Computed values

We ran DFT (r2SCAN) on an In atom (bonded to 5 O; 3.53 Å from the defect) at an O vacancy holding one H (charge +1; as H on metal; the missing O was bonded to 1 In, 1 Ga and 1 Zn; nearest metals Zn at 1.8 Å, In at 2.0 Å, Ga at 2.8 Å, Zn at 3.0 Å and Zn at 3.3 Å) in amorphous InGaZnO4 of low density (5.24 g/cm³) (remark: such values missed their lab check, which had only other elements; a learned potential made the glass; the structure isn't a minimum in HSE06) and found that its ¹¹⁵In quadrupolar coupling constant C_Q is -137 MHz and its asymmetry parameter of the nuclear quadrupole interaction is 0.82.